DFT results

reaction TaO₂Cl(g) → TaOCl(g) + O(g) by r²SCAN-D4//ωB97X-D3(BJ) (remark: not checked against measurements; a ground state's spin is unsure; lacks the spin-orbit correction) → bond dissociation energy D_0 7.09 eV
reaction WH₂Cl₃(g) → WHCl₃(g) + H(g) by CCSD(T)//ωB97X-D3(BJ) (remark: not checked against measurements; a structure keeps a stray imaginary mode) → bond dissociation energy D_0 2.20 eV
gas-phase diatomic MgI dissociating to Mg + I by PBE0-D3(BJ)//ωB97X-D3(BJ) (remark: not checked against measurements) → bond dissociation energy D_0 2.06 eV
the gas-phase dissociation FeBr2(CO) → FeBr(CO) + Br by B2GP-PLYP-D3(BJ)//ωB97X-D3(BJ) (remark: not checked against measurements) → bond dissociation energy D_0 2.68 eV
reaction SiOCl(OH)(g) → SiCl(OH)(g) + O(g) by ωB97M-V//ωB97X-D3(BJ) (remark: not checked against measurements) → bond dissociation energy D_0 5.42 eV
gas-phase dissociation Ga(vinyl)3 → Ga(vinyl)2 + C2H3 by ωB97M-V//ωB97X-D3(BJ) (remark: not checked against measurements) → bond dissociation energy D_0 3.65 eV
gas-phase dissociation AlH(NMe2)2 → AlH(NMe2) + NMe2 by B2GP-PLYP-D3(BJ)//ωB97X-D3(BJ) (remark: not checked against measurements) → bond dissociation energy D_0 3.91 eV
gas-phase dissociation Zr(OMe)4(NH3) → Zr(OMe)3(NH3) + OCH3 by ωB97M-V//ωB97X-D3(BJ) (remark: not checked against measurements) → bond dissociation energy D_0 4.82 eV
the gas-phase dissociation CCl2BrI → CCl2Br + I by r²SCAN-D4//ωB97X-D3(BJ) (remark: not checked against measurements) → bond dissociation energy D_0 1.42 eV
reaction RhOBr₂(g) → RhBr₂(g) + O(g) by PBE0-D3(BJ)//ωB97X-D3(BJ) (remark: not checked against measurements) → bond dissociation energy D_0 3.47 eV
W(CO)(PH₃)(g) dissociating to W(CO)(g) and PH₃(g) by PBE0-D3(BJ)//ωB97X-D3(BJ) (remark: not checked against measurements; a ground state's spin is unsure) → bond dissociation energy D_0 1.47 eV
the gas-phase dissociation PhNMe2 → C7H8N (SMILES C[N]c1ccccc1) + CH3, parent molecule: N,N-dimethylaniline by r²SCAN-D4//ωB97X-D3(BJ) (remark: not checked against measurements) → bond dissociation energy D_0 2.61 eV